Computed values

rhombohedral lead orthovanadate (Pb3V2O8) [R-3m] by r2SCAN meta-GGA -> electron density-of-states effective mass 11.99 m₀, electron effective mass in the lightest direction 4.64 m₀, effective electron mass mn* in the direction of largest mass 5.47 m₀, CB to CB+1 separation ΔE at the CBM k-point 0.05 eV, DOS effective mass md* for holes 7.35 m₀, smallest principal effective mass of holes 1.62 m₀
CaP [P-62m] by r2SCAN meta-GGA -> electron density-of-states effective mass 0.86 m₀, electron effective mass in the lightest direction 0.12 m₀, effective electron mass mn* in the direction of largest mass 2.70 m₀, CB to CB+1 separation ΔE at the CBM k-point 0.38 eV, DOS effective mass md* for holes 0.86 m₀, smallest principal effective mass of holes 0.39 m₀
orthorhombic Na2Sn2O3 (sodium tin oxide) [Pmn21] by r2SCAN meta-GGA -> electron density-of-states effective mass 1.21 m₀, electron effective mass in the lightest direction 0.35 m₀, effective electron mass mn* in the direction of largest mass 1.81 m₀, CB to CB+1 separation ΔE at the CBM k-point 0.08 eV, DOS effective mass md* for holes 0.92 m₀, smallest principal effective mass of holes 0.22 m₀
LuHS [P4/nmm] by r2SCAN+D4 -> electron density-of-states effective mass 0.40 m₀, smallest splitting between the lowest and next conduction bands near the conduction band minimum 2.56 eV, electron effective mass in the lightest direction 0.28 m₀, effective electron mass mn* in the direction of largest mass 0.86 m₀, CB to CB+1 separation ΔE at the CBM k-point 2.76 eV, DOS effective mass md* for holes 1.48 m₀
ilmenite-type magnesium metagermanate [R-3] by r2SCAN meta-GGA -> electron density-of-states effective mass 0.36 m₀, electron effective mass in the lightest direction 0.35 m₀, effective electron mass mn* in the direction of largest mass 0.40 m₀, CB to CB+1 separation ΔE at the CBM k-point 3.01 eV, DOS effective mass md* for holes 10.88 m₀, smallest principal effective mass of holes 2.94 m₀
orthorhombic HgCdAsBr [Pmma] by r2SCAN+D4 -> electron density-of-states effective mass 0.19 m₀, smallest splitting between the lowest and next conduction bands near the conduction band minimum 0.87 eV, electron effective mass in the lightest direction 0.14 m₀, effective electron mass mn* in the direction of largest mass 0.27 m₀, CB to CB+1 separation ΔE at the CBM k-point 1.01 eV, DOS effective mass md* for holes 2.47 m₀
monoclinic SnGeO3 [C2/m] by r2SCAN meta-GGA -> electron density-of-states effective mass 0.88 m₀, electron effective mass in the lightest direction 0.45 m₀, effective electron mass mn* in the direction of largest mass 1.63 m₀, CB to CB+1 separation ΔE at the CBM k-point 0.96 eV, DOS effective mass md* for holes 0.91 m₀, smallest principal effective mass of holes 0.33 m₀
triclinic PtRhSI5 [P-1] by r2SCAN+rVV10 -> electron density-of-states effective mass 1.99 m₀, electron effective mass in the lightest direction 0.66 m₀, effective electron mass mn* in the direction of largest mass 3.99 m₀, CB to CB+1 separation ΔE at the CBM k-point 0.41 eV, DOS effective mass md* for holes 2.31 m₀, smallest principal effective mass of holes 0.83 m₀
rhombohedral NbSBr [R3m] by r2SCAN+D4 -> electron density-of-states effective mass 2.99 m₀, smallest splitting between the lowest and next conduction bands near the conduction band minimum 0.45 eV, electron effective mass in the lightest direction 0.62 m₀, effective electron mass mn* in the direction of largest mass 1.14 m₀, CB to CB+1 separation ΔE at the CBM k-point 0.80 eV, DOS effective mass md* for holes 0.91 m₀
cubic intermetallic LiLuPdSn [F-43m] by r2SCAN+rVV10 -> electron density-of-states effective mass 3.53 m₀, electron effective mass in the lightest direction 0.56 m₀, effective electron mass mn* in the direction of largest mass 0.56 m₀, CB to CB+1 separation ΔE at the CBM k-point 1.94 eV, DOS effective mass md* for holes 1.31 m₀, smallest principal effective mass of holes 0.24 m₀
tetragonal TlZnGaSe4 (thallium zinc gallium selenide) [I-4] by r2SCAN meta-GGA -> electron density-of-states effective mass 0.15 m₀, electron effective mass in the lightest direction 0.12 m₀, effective electron mass mn* in the direction of largest mass 0.26 m₀, CB to CB+1 separation ΔE at the CBM k-point 1.78 eV, hole density-of-states effective mass (r2SCAN) 1.30 m₀, smallest principal effective mass of holes 0.62 m₀
rhombohedral Sr2BiSbO6 [R-3] by r2SCAN meta-GGA -> electron density-of-states effective mass 1.00 m₀, electron effective mass in the lightest direction 0.49 m₀, effective electron mass mn* in the direction of largest mass 0.49 m₀, CB to CB+1 separation ΔE at the CBM k-point 1.77 eV, DOS effective mass md* for holes 3.80 m₀, smallest principal effective mass of holes 1.17 m₀
hexagonal InGaS2 (indium gallium sulfide) [P63mc] by r2SCAN meta-GGA -> electron density-of-states effective mass 0.23 m₀, electron effective mass in the lightest direction 0.21 m₀, effective electron mass mn* in the direction of largest mass 0.29 m₀, CB to CB+1 separation ΔE at the CBM k-point 0.54 eV, DOS effective mass md* for holes 1.64 m₀, smallest principal effective mass of holes 0.24 m₀
chalcopyrite AgInSe2 [I-42d] by r2SCAN+rVV10 -> electron density-of-states effective mass 0.07 m₀, electron effective mass in the lightest direction 0.06 m₀, effective electron mass mn* in the direction of largest mass 0.08 m₀, CB to CB+1 separation ΔE at the CBM k-point 2.33 eV, DOS effective mass md* for holes 0.62 m₀, smallest principal effective mass of holes 0.32 m₀
alpha-strontium cyanamide by r2SCAN meta-GGA -> electron density-of-states effective mass 0.68 m₀, electron effective mass in the lightest direction 0.52 m₀, effective electron mass mn* in the direction of largest mass 0.93 m₀, CB to CB+1 separation ΔE at the CBM k-point 0.65 eV, DOS effective mass md* for holes 3.47 m₀, smallest principal effective mass of holes 0.89 m₀
NaNbS2 [P-6m2] by r2SCAN+rVV10 -> electron density-of-states effective mass 1.97 m₀, electron effective mass in the lightest direction 0.44 m₀, effective electron mass mn* in the direction of largest mass 0.72 m₀, CB to CB+1 separation ΔE at the CBM k-point 1.15 eV, DOS effective mass md* for holes 0.69 m₀, smallest principal effective mass of holes 0.45 m₀
cubic LiAsTe2 [Fd-3m] by r2SCAN meta-GGA -> electron density-of-states effective mass 0.83 m₀, electron effective mass in the lightest direction 0.22 m₀, effective electron mass mn* in the direction of largest mass 0.22 m₀, CB to CB+1 separation ΔE at the CBM k-point 0.28 eV, DOS effective mass md* for holes 1.82 m₀, smallest principal effective mass of holes 0.37 m₀
W2MoSe6 [P-62m] by r2SCAN meta-GGA -> electron density-of-states effective mass 1.37 m₀, electron effective mass in the lightest direction 0.45 m₀, effective electron mass mn* in the direction of largest mass 16.97 m₀, CB to CB+1 separation ΔE at the CBM k-point 0.18 eV, DOS effective mass md* for holes 2.81 m₀, smallest principal effective mass of holes 0.78 m₀
orthorhombic YSeCl [Pmmn] by r2SCAN+rVV10 -> electron density-of-states effective mass 2.93 m₀, electron effective mass in the lightest direction 1.03 m₀, effective electron mass mn* in the direction of largest mass 1.51 m₀, CB to CB+1 separation ΔE at the CBM k-point 0.10 eV, DOS effective mass md* for holes 1.49 m₀, smallest principal effective mass of holes 0.39 m₀
orthorhombic Si2(CN2)N2 [Aea2] by r2SCAN meta-GGA -> electron density-of-states effective mass 2.15 m₀, electron effective mass in the lightest direction 0.66 m₀, effective electron mass mn* in the direction of largest mass 6.97 m₀, CB to CB+1 separation ΔE at the CBM k-point 0.68 eV, DOS effective mass md* for holes 5.37 m₀, smallest principal effective mass of holes 1.81 m₀
monoclinic Cs2Sn2O3 (cesium tin oxide) [P21] by r2SCAN+rVV10 -> electron density-of-states effective mass 0.86 m₀, electron effective mass in the lightest direction 0.50 m₀, effective electron mass mn* in the direction of largest mass 0.98 m₀, CB to CB+1 separation ΔE at the CBM k-point 0.12 eV, DOS effective mass md* for holes 2.66 m₀, smallest principal effective mass of holes 1.01 m₀
rhombohedral KSnAs3O6 [R3] by r2SCAN meta-GGA -> electron density-of-states effective mass 2.74 m₀, electron effective mass in the lightest direction 1.04 m₀, effective electron mass mn* in the direction of largest mass 1.34 m₀, CB to CB+1 separation ΔE at the CBM k-point 0.67 eV, DOS effective mass md* for holes 15.02 m₀, smallest principal effective mass of holes 3.41 m₀
rhombohedral gallium(III) sulfide (Ga2S3) [R-3m] by r2SCAN+D4 -> electron density-of-states effective mass 0.62 m₀, smallest splitting between the lowest and next conduction bands near the conduction band minimum 2.85 eV, electron effective mass in the lightest direction 0.24 m₀, effective electron mass mn* in the direction of largest mass 0.34 m₀, CB to CB+1 separation ΔE at the CBM k-point 2.97 eV, DOS effective mass md* for holes 4.96 m₀
TlPb2Nb3O10 [C2/m] by r2SCAN meta-GGA -> electron density-of-states effective mass 1.92 m₀, electron effective mass in the lightest direction 1.78 m₀, effective electron mass mn* in the direction of largest mass 2.76 m₀, CB to CB+1 separation ΔE at the CBM k-point 0.02 eV, DOS effective mass md* for holes 2.78 m₀, smallest principal effective mass of holes 2.71 m₀
triclinic SbI3Cl8 [P-1] by r2SCAN+rVV10 -> electron density-of-states effective mass 3.65 m₀, electron effective mass in the lightest direction 2.12 m₀, effective electron mass mn* in the direction of largest mass 4.84 m₀, CB to CB+1 separation ΔE at the CBM k-point 0.70 eV, DOS effective mass md* for holes 5.30 m₀, smallest principal effective mass of holes 1.73 m₀
triclinic LuInGa2O6 (lutetium indium gallium oxide) [P-1] by r2SCAN meta-GGA -> electron density-of-states effective mass 0.30 m₀, electron effective mass in the lightest direction 0.29 m₀, effective electron mass mn* in the direction of largest mass 0.33 m₀, CB to CB+1 separation ΔE at the CBM k-point 3.22 eV, DOS effective mass md* for holes 5.20 m₀, smallest principal effective mass of holes 2.34 m₀
tetragonal chromium(II) selenide (CrSe) [P42/mmc] by r2SCAN+rVV10 -> electron density-of-states effective mass 1.04 m₀, electron effective mass in the lightest direction 0.42 m₀, effective electron mass mn* in the direction of largest mass 0.79 m₀, CB to CB+1 separation ΔE at the CBM k-point 1.50 eV, DOS effective mass md* for holes 1.02 m₀, smallest principal effective mass of holes 0.63 m₀
tetragonal chromium sulfide chloride (CrSCl) [I41md] by r2SCAN+rVV10 -> electron density-of-states effective mass 1.60 m₀, electron effective mass in the lightest direction 0.90 m₀, effective electron mass mn* in the direction of largest mass 1.42 m₀, CB to CB+1 separation ΔE at the CBM k-point 0.03 eV, DOS effective mass md* for holes 6.79 m₀, smallest principal effective mass of holes 3.16 m₀
triclinic Rb2Hg3Se4 (rubidium mercury selenide) [P-1] by r2SCAN+rVV10 -> electron density-of-states effective mass 0.22 m₀, electron effective mass in the lightest direction 0.18 m₀, effective electron mass mn* in the direction of largest mass 0.31 m₀, CB to CB+1 separation ΔE at the CBM k-point 0.54 eV, DOS effective mass md* for holes 2.54 m₀, smallest principal effective mass of holes 0.45 m₀
monoclinic AuCrS4 (gold chromium sulfide) [P2/m] by r2SCAN meta-GGA -> electron density-of-states effective mass 1.11 m₀, electron effective mass in the lightest direction 0.28 m₀, effective electron mass mn* in the direction of largest mass 5.64 m₀, CB to CB+1 separation ΔE at the CBM k-point 0.30 eV, DOS effective mass md* for holes 0.57 m₀, smallest principal effective mass of holes 0.39 m₀
tetragonal NaSr2SbO [P4/mmm] by r2SCAN meta-GGA -> electron density-of-states effective mass 0.23 m₀, electron effective mass in the lightest direction 0.13 m₀, effective electron mass mn* in the direction of largest mass 0.34 m₀, CB to CB+1 separation ΔE at the CBM k-point 1.46 eV, DOS effective mass md* for holes 0.33 m₀, smallest principal effective mass of holes 0.09 m₀
trigonal CaAlSnH (calcium aluminum tin hydride) [P3m1] by r2SCAN+rVV10 -> electron density-of-states effective mass 1.73 m₀, electron effective mass in the lightest direction 0.21 m₀, effective electron mass mn* in the direction of largest mass 1.31 m₀, CB to CB+1 separation ΔE at the CBM k-point 1.49 eV, DOS effective mass md* for holes 0.43 m₀, smallest principal effective mass of holes 0.17 m₀